- amorphous SiN:H containing 20 at.% hydrogen (modeled as Si₄₄N₆₂H₂₆), one Kr atom, at rest in the lowest-energy site of one cell, centered 2.19 Å from the nearest atom of the pristine glass, shortest contact Kr–H 2.49 Å: r2SCAN+rVV10 (remark: the glass is a bond-switching model) largest harmonic wavenumber of the guest species with the host immobilized 130 cm⁻¹, 2nd highest harmonic frequency of the guest (host atoms fixed) 100 cm⁻¹, guest harm. vib. freq. (3rd highest, glass fixed) 60 cm⁻¹
- amorphous hydrogenated silicon carbide (a-SiC:H) containing 42 at.% hydrogen (Si₄₀C₄₄H₆₀ model), one CH4 molecule, at one cell's bottleneck, in a ring of 9 Si and 9 C atoms, centred 1.53 Å from the nearest atom of the undisturbed glass, closest contact H to H 1.67 Å, at the transition state: r2SCAN+rVV10 (remark: the glass is a bond-switching model) harmonic vibrational frequency of the guest's 13th highest mode with the glass atoms frozen 290 cm⁻¹, harmonic vibrational frequency of the guest's 14th highest mode with the glass atoms frozen 220 cm⁻¹
- sp²-bonded amorphous BN, one NH3 molecule, at rest in the lowest-energy site of one cell, centered 1.93 Å from the nearest atom of the pristine glass, shortest contact N–B 1.58 Å: r2SCAN+rVV10 (remark: the glass is a bond-switching model; bonds of the glass change; for the intact gas, which may also react with the glass) largest harmonic wavenumber of the guest species with the host immobilized 3420 cm⁻¹, 2nd highest harmonic frequency of the guest (host atoms fixed) 3110 cm⁻¹, guest harm. vib. freq. (3rd highest, glass fixed) 3090 cm⁻¹, harmonic vibrational frequency of the guest's 4th highest mode with the glass atoms frozen 1660 cm⁻¹, harmonic vibrational frequency of the guest's 5th highest mode with the glass atoms frozen 1590 cm⁻¹, harmonic vibrational frequency of the guest's 6th highest mode with the glass atoms frozen 1410 cm⁻¹
- densified glassy SiO₂, one Ne atom, at the TS, bottleneck of one cell, ring = 8 Si + 8 O, d(bottleneck center–nearest atom) = 2 Å in the unperturbed host, guest–host d_min = 2.31 Å for Ne···O: r2SCAN+rVV10 (remark: the glass is a bond-switching model) largest harmonic wavenumber of the guest species with the host immobilized 300 cm⁻¹, 2nd highest harmonic frequency of the guest (host atoms fixed) 170 cm⁻¹
- silicon oxycarbide (amorphous, 9 at% C, 0 at% H, model formula Si₄₂C₁₀O₆₄), one CH4 molecule, diffusion-path bottleneck for a single cell, surrounding ring of 8 Si, 2 C and 6 O, nearest atom of the undisturbed glass 1.42 Å from the centre, closest gas–glass pair H–O at 2.03 Å, evaluated at the transition state: r2SCAN+rVV10 (remark: the glass is a bond-switching model) harmonic vibrational frequency of the guest's 13th highest mode with the glass atoms frozen 370 cm⁻¹, harmonic vibrational frequency of the guest's 14th highest mode with the glass atoms frozen 300 cm⁻¹
- a-SiBCN containing 8 at.% H (Si₂₈B₂₄N₅₄C₈H₁₀ cell), one Ne atom, at rest in the lowest-energy site of one cell, centered 2.4 Å from the nearest atom of the pristine glass, shortest contact Ne–H 2.42 Å: r2SCAN+rVV10 (remark: the glass is a bond-switching model) largest harmonic wavenumber of the guest species with the host immobilized 90 cm⁻¹, 2nd highest harmonic frequency of the guest (host atoms fixed) 60 cm⁻¹, guest harm. vib. freq. (3rd highest, glass fixed) 40 cm⁻¹
- bridged organosilica glass (SiCOH) with 25% CH₂ and 75% O bridges (simulated as Si₃₂C₁₆O₄₈H₃₂), one Ar atom, geometry: transition state, site: bottleneck of one cell, ring atoms: 8 Si, 3 C, 5 O, center to nearest atom of undisturbed glass: 1.76 Å, closest contact: Ar–H 2.32 Å: r2SCAN+rVV10 (remark: the glass is a bond-switching model) largest harmonic wavenumber of the guest species with the host immobilized 200 cm⁻¹, 2nd highest harmonic frequency of the guest (host atoms fixed) 130 cm⁻¹
- hydrogenated amorphous silicon carbonitride (a-SiCN:H, 21 at.% H, Si₄₆N₃₂C₂₆H₂₈ cell), one CH4 molecule, lowest-energy interstitial site of one cell, centre 2.16 Å from the nearest pristine host atom, shortest nonbonded contact H···H 1.79 Å, static configuration: r2SCAN+rVV10 (remark: the glass is a bond-switching model; for the intact gas, which may also react with the glass) largest harmonic wavenumber of the guest species with the host immobilized 3190 cm⁻¹, 2nd highest harmonic frequency of the guest (host atoms fixed) 3160 cm⁻¹, guest harm. vib. freq. (3rd highest, glass fixed) 3160 cm⁻¹, harmonic vibrational frequency of the guest's 4th highest mode with the glass atoms frozen 3030 cm⁻¹, harmonic vibrational frequency of the guest's 5th highest mode with the glass atoms frozen 1560 cm⁻¹, harmonic vibrational frequency of the guest's 6th highest mode with the glass atoms frozen 1540 cm⁻¹
- amorphous Si₂₈B₆P₄O₇₅ (BPSG, 3 B : 2 P : 14 Si), one Ar atom, at rest in the lowest-energy site of one cell, centered 3.01 Å from the nearest atom of the pristine glass, shortest contact Ar–O 3.09 Å: r2SCAN+rVV10 (remark: the glass is a bond-switching model) largest harmonic wavenumber of the guest species with the host immobilized 90 cm⁻¹, 2nd highest harmonic frequency of the guest (host atoms fixed) 60 cm⁻¹, guest harm. vib. freq. (3rd highest, glass fixed) 30 cm⁻¹
- amorphous organosilicate dielectric (SiCOH) averaging 0.67 methyl groups per silicon atom (simulated as Si₂₇C₁₈O₄₅H₅₄), one Cl2 molecule, guest at the saddle point, in the migration bottleneck of one glass model, centred 1.57 Å from the nearest atom before gas insertion, tightest contact Cl to H 2.40 Å: r2SCAN+rVV10 (remark: the glass is a bond-switching model; for the intact gas, which may also react with the glass) largest harmonic wavenumber of the guest species with the host immobilized 530 cm⁻¹, 2nd highest harmonic frequency of the guest (host atoms fixed) 180 cm⁻¹, guest harm. vib. freq. (3rd highest, glass fixed) 110 cm⁻¹, harmonic vibrational frequency of the guest's 4th highest mode with the glass atoms frozen 110 cm⁻¹, harmonic vibrational frequency of the guest's 5th highest mode with the glass atoms frozen 80 cm⁻¹
- a-Si:H (10% H, H₁₂Si₁₀₈ cell), one triplet O2 molecule, at rest in the lowest-energy site of one cell, centered 2.67 Å from the nearest atom of the pristine glass, shortest contact O–H 2.56 Å: r2SCAN+rVV10 (remark: a learned potential made the glass; the search can miss sites where the gas takes an electron or reacts; for the intact gas, which may also react with the glass) largest harmonic wavenumber of the guest species with the host immobilized 1510 cm⁻¹, 2nd highest harmonic frequency of the guest (host atoms fixed) 100 cm⁻¹, guest harm. vib. freq. (3rd highest, glass fixed) 80 cm⁻¹, harmonic vibrational frequency of the guest's 4th highest mode with the glass atoms frozen 70 cm⁻¹, harmonic vibrational frequency of the guest's 5th highest mode with the glass atoms frozen 60 cm⁻¹, harmonic vibrational frequency of the guest's 6th highest mode with the glass atoms frozen 40 cm⁻¹
- amorphous SiO₂ containing one OH for every six silicon atoms (simulated as Si₃₆O₇₅H₆), one CO molecule, at one cell's bottleneck, in a ring of 7 Si and 7 O atoms, centred 2.08 Å from the nearest atom of the undisturbed glass, closest contact O to O 2.45 Å, at the transition state: r2SCAN+rVV10 (remark: the glass is a bond-switching model) largest harmonic wavenumber of the guest species with the host immobilized 2190 cm⁻¹, 2nd highest harmonic frequency of the guest (host atoms fixed) 300 cm⁻¹, guest harm. vib. freq. (3rd highest, glass fixed) 240 cm⁻¹, harmonic vibrational frequency of the guest's 4th highest mode with the glass atoms frozen 230 cm⁻¹, harmonic vibrational frequency of the guest's 5th highest mode with the glass atoms frozen 190 cm⁻¹
- organosilicate glass (SiCOH) with one methyl group to each Si (modelled as Si22C22O33H66), one Ne atom, at one cell's lowest site, centred 2.65 Å from the nearest atom of the undisturbed glass, closest contact Ne to H 2.66 Å, at rest: r2SCAN+rVV10 (remark: the glass is a bond-switching model) largest harmonic wavenumber of the guest species with the host immobilized 60 cm⁻¹, 2nd highest harmonic frequency of the guest (host atoms fixed) 40 cm⁻¹, guest harm. vib. freq. (3rd highest, glass fixed) 30 cm⁻¹
- Si₄O₅N₂ glass, one Cl2 molecule, at rest in the lowest-energy site of one cell, centered 2.42 Å from the nearest atom of the pristine glass, shortest contact Cl–O 2.84 Å: r2SCAN+rVV10 (remark: a learned potential made the glass; for the intact gas, which may also react with the glass) largest harmonic wavenumber of the guest species with the host immobilized 510 cm⁻¹, 2nd highest harmonic frequency of the guest (host atoms fixed) 200 cm⁻¹, guest harm. vib. freq. (3rd highest, glass fixed) 170 cm⁻¹, harmonic vibrational frequency of the guest's 4th highest mode with the glass atoms frozen 150 cm⁻¹, harmonic vibrational frequency of the guest's 5th highest mode with the glass atoms frozen 100 cm⁻¹, harmonic vibrational frequency of the guest's 6th highest mode with the glass atoms frozen 80 cm⁻¹
- phosphosilicate glass with one P to eight Si (modelled as Si32P4O74), one He atom, at one cell's bottleneck, in a ring of 9 Si, 1 P and 10 O atoms, centred 2.14 Å from the nearest atom of the undisturbed glass, closest contact He to O 2.33 Å, at the transition state: r2SCAN+rVV10 (remark: the glass is a bond-switching model) largest harmonic wavenumber of the guest species with the host immobilized 460 cm⁻¹, 2nd highest harmonic frequency of the guest (host atoms fixed) 180 cm⁻¹
- low-k organosilicate glass (SiCOH) with a 1:3 CH3:Si ratio (Si₃₀C₁₀O₅₅H₃₀ supercell), one Ne atom, at rest in the lowest-energy site of one cell, centered 2.84 Å from the nearest atom of the pristine glass, shortest contact Ne–H 2.84 Å: r2SCAN+rVV10 (remark: the glass is a bond-switching model) largest harmonic wavenumber of the guest species with the host immobilized 60 cm⁻¹, 2nd highest harmonic frequency of the guest (host atoms fixed) 50 cm⁻¹, guest harm. vib. freq. (3rd highest, glass fixed) 30 cm⁻¹